DFT results

According to PBE+D3(BJ), trigonal Sn3SiS2Se6 in #164 has a formation energy of -0.4 eV per atom.

According to MACE-MPA-0 (machine-learned potential), Ba2TiPbO6 in Amm2 (remark: without LO-TO splitting) has a highest zone-center phonon of 662 cm⁻¹.